First-principles data

Calculations on NbLu₂LiO₆ (P2₁/c) with optB86b-vdW yield a computed band gap of 3.6 eV.
Calculations on GaNiW₆ (Pm3̄) (+3.6% biaxial strain in the (110) plane, other dimensions held) with DFT (r2SCAN) yield a computed band gap of 0.0 eV.